Simulation summary

formula; space group; functional; energy gain of the FM state over the most stable alternative spin configuration [meV per magnetic atom]
nickel manganese chloride (NiMn₂Cl₆); Pnnm, no. 58; r²SCAN+U; -39
aluminum chromium sulfide (Al₂Cr₂S₅); P1, no. 1; r²SCAN; -57
MnSbTe; P2₁3, no. 198; r²SCAN; 75
Fe₂OCl₂; Fddd, no. 70; r²SCAN+U; -50